{"compound": "U2NpN6", "space_group": "C2/m", "method": "DFT (r2SCAN)", "volume [Å³/atom]": 12}